DFT results

With r2SCAN meta-GGA, we obtain for Ca2 Cu3 Ga6 in P-62m a Ca 3d partial density of states at the Fermi level per eV per Ca atom of 0.28, a Cu 3d partial density of states at the Fermi level per eV per Cu atom of 0.077, a Ga 4s partial density of states at the Fermi level per eV per Ga atom of 0.047 and a Ga 4p partial density of states at the Fermi level per eV per Ga atom of 0.34.
With r2SCAN meta-GGA, we obtain for Ag2 Y1 Zn2 in C2/m an Y 4d partial density of states at the Fermi level per eV per Y atom of 0.81, an Ag 4d partial density of states at the Fermi level per eV per Ag atom of 0.040 and a Zn 3d partial density of states at the Fermi level per eV per Zn atom of 0.005.
With r2SCAN meta-GGA, we obtain for Nb2Pd9Au in P4/mmm a Nb 4d partial density of states at the Fermi level per eV per Nb atom of 0.51, a Pd 4d partial density of states at the Fermi level per eV per Pd atom of 0.13 and an Au 5d partial density of states at the Fermi level per eV per Au atom of 0.22.
With r2SCAN meta-GGA, we obtain for Hf1 Mg1 Rh1 Zn1 in F-43m a Hf 5d partial density of states at the Fermi level per eV per Hf atom of 1.17, a Rh 4d partial density of states at the Fermi level per eV per Rh atom of 0.41 and a Zn 3d partial density of states at the Fermi level per eV per Zn atom of 0.023.
With r2SCAN meta-GGA, we obtain for Sr2Cu3AuSb4 in P-4m2 a Sr 4d partial density of states at the Fermi level per eV per Sr atom of 0.19, a Cu 3d partial density of states at the Fermi level per eV per Cu atom of 0.14, an Au 5d partial density of states at the Fermi level per eV per Au atom of 0.14, a Sb 5s partial density of states at the Fermi level per eV per Sb atom of 0.034 and a Sb 5p partial density of states at the Fermi level per eV per Sb atom of 0.47.
With r2SCAN meta-GGA, we obtain for Mg1 Pd1 Sn2 in Cmcm a Pd 4d partial density of states at the Fermi level per eV per Pd atom of 0.20, a Sn 5s partial density of states at the Fermi level per eV per Sn atom of 0.13 and a Sn 5p partial density of states at the Fermi level per eV per Sn atom of 0.30.
Calculations on Co3 Mn1 Pt12 in P4/mmm with r2SCAN meta-GGA yield a Mn 3d partial density of states at the Fermi level per eV per Mn atom of 0.21, a Co 3d partial density of states at the Fermi level per eV per Co atom of 0.56 and a Pt 5d partial density of states at the Fermi level per eV per Pt atom of 0.82.
With r2SCAN meta-GGA, we obtain for La2 Mg1 O6 Rh1 in P-1 a La 5d partial density of states at the Fermi level per eV per La atom of 0.052, a La 4f partial density of states at the Fermi level per eV per La atom of 0.017, a Rh 4d partial density of states at the Fermi level per eV per Rh atom of 1.59 and an O 2p partial density of states at the Fermi level per eV per O atom of 0.19.
With r2SCAN meta-GGA, we obtain for C1 S1 Sc1 Y1 in R3m an Y 4d partial density of states at the Fermi level per eV per Y atom of 0.009, a Sc 3d partial density of states at the Fermi level per eV per Sc atom of 0.011, a C 2p partial density of states at the Fermi level per eV per C atom of 0.015 and a S 3p partial density of states at the Fermi level per eV per S atom of 0.008.
Calculations on Hf2 Ni1 Si3 in Fmmm with r2SCAN meta-GGA yield a Hf 5d partial density of states at the Fermi level per eV per Hf atom of 0.31, a Ni 3d partial density of states at the Fermi level per eV per Ni atom of 0.16 and a Si 3p partial density of states at the Fermi level per eV per Si atom of 0.054.
With r2SCAN meta-GGA, we obtain for Al3 Ge3 Mg1 in R-3 an Al 3p partial density of states at the Fermi level per eV per Al atom of 0.089, a Ge 4s partial density of states at the Fermi level per eV per Ge atom of 0.018 and a Ge 4p partial density of states at the Fermi level per eV per Ge atom of 0.46.
With r2SCAN+rVV10, we obtain for Sb7 Sn1 in Pm a Sn 5s partial density of states at the Fermi level per eV per Sn atom of 0.11, a Sn 5p partial density of states at the Fermi level per eV per Sn atom of 0.28, a Sb 5s partial density of states at the Fermi level per eV per Sb atom of 0.031 and a Sb 5p partial density of states at the Fermi level per eV per Sb atom of 0.20.
With r2SCAN meta-GGA, we obtain for Au4 Cu1 Ga3 Sr2 in P-4m2 a Sr 4d partial density of states at the Fermi level per eV per Sr atom of 0.47, a Cu 3d partial density of states at the Fermi level per eV per Cu atom of 0.096, an Au 5d partial density of states at the Fermi level per eV per Au atom of 0.10, a Ga 4s partial density of states at the Fermi level per eV per Ga atom of 0.060 and a Ga 4p partial density of states at the Fermi level per eV per Ga atom of 0.71.
Calculations on Sc3CoNi in Pmmn with r2SCAN meta-GGA yield a Sc 3d partial density of states at the Fermi level per eV per Sc atom of 0.28, a Co 3d partial density of states at the Fermi level per eV per Co atom of 0.17 and a Ni 3d partial density of states at the Fermi level per eV per Ni atom of 0.15.
With r2SCAN+rVV10, we obtain for Ba2 Ga1 Rh1 in R3m a Ba 5d partial density of states at the Fermi level per eV per Ba atom of 0.98, a Rh 4d partial density of states at the Fermi level per eV per Rh atom of 0.57, a Ga 4s partial density of states at the Fermi level per eV per Ga atom of 0.069 and a Ga 4p partial density of states at the Fermi level per eV per Ga atom of 0.62.
Calculations on Ca2NiAu3Al4 in P-4m2 with r2SCAN meta-GGA yield a Ca 3d partial density of states at the Fermi level per eV per Ca atom of 0.45, a Ni 3d partial density of states at the Fermi level per eV per Ni atom of 0.61, an Au 5d partial density of states at the Fermi level per eV per Au atom of 0.097 and an Al 3p partial density of states at the Fermi level per eV per Al atom of 0.51.
Calculations on Fe7 Sn8 in P2/m with r2SCAN meta-GGA yield a Fe 3d partial density of states at the Fermi level per eV per Fe atom of 0.55, a Sn 5s partial density of states at the Fermi level per eV per Sn atom of 0.051 and a Sn 5p partial density of states at the Fermi level per eV per Sn atom of 0.21.
Calculations on S3 Se1 Si2 Y6 in C2/m with r2SCAN meta-GGA yield an Y 4d partial density of states at the Fermi level per eV per Y atom of 0.43, a Si 3p partial density of states at the Fermi level per eV per Si atom of 0.12, a Se 4p partial density of states at the Fermi level per eV per Se atom of 0.066 and a S 3p partial density of states at the Fermi level per eV per S atom of 0.051.
With r2SCAN+rVV10, we obtain for Y8NiTe4Se3 in R-3m an Y 4d partial density of states at the Fermi level per eV per Y atom of 0.53, a Ni 3d partial density of states at the Fermi level per eV per Ni atom of 0.11, a Te 5s partial density of states at the Fermi level per eV per Te atom of 0.003, a Te 5p partial density of states at the Fermi level per eV per Te atom of 0.086 and a Se 4p partial density of states at the Fermi level per eV per Se atom of 0.040.
Calculations on Br3 H1 Pu2 in C2/m with r2SCAN+U yield a Pu 6d partial density of states at the Fermi level per eV per Pu atom of 0.061, a Pu 5f partial density of states at the Fermi level per eV per Pu atom of 2.07, a H 1s partial density of states at the Fermi level per eV per H atom of 0.002 and a Br 4p partial density of states at the Fermi level per eV per Br atom of 0.026.
Calculations on Al2 La8 Zn1 in Immm with r2SCAN meta-GGA yield a La 5d partial density of states at the Fermi level per eV per La atom of 1.10, a La 4f partial density of states at the Fermi level per eV per La atom of 0.13, a Zn 3d partial density of states at the Fermi level per eV per Zn atom of 0.013 and an Al 3p partial density of states at the Fermi level per eV per Al atom of 0.37.
With r2SCAN meta-GGA, we obtain for Ru3 Sc2 Y1 in P4/mmm an Y 4d partial density of states at the Fermi level per eV per Y atom of 0.47, a Sc 3d partial density of states at the Fermi level per eV per Sc atom of 0.40 and a Ru 4d partial density of states at the Fermi level per eV per Ru atom of 0.83.
With r2SCAN meta-GGA, we obtain for LaPt3P in P4mm a La 5d partial density of states at the Fermi level per eV per La atom of 0.43, a La 4f partial density of states at the Fermi level per eV per La atom of 0.095, a Pt 5d partial density of states at the Fermi level per eV per Pt atom of 0.38 and a P 3p partial density of states at the Fermi level per eV per P atom of 0.48.
Calculations on Ag3 Ba1 In4 in P4/mmm with r2SCAN meta-GGA yield a Ba 5d partial density of states at the Fermi level per eV per Ba atom of 0.58, an Ag 4d partial density of states at the Fermi level per eV per Ag atom of 0.052, an In 5s partial density of states at the Fermi level per eV per In atom of 0.073 and an In 5p partial density of states at the Fermi level per eV per In atom of 0.49.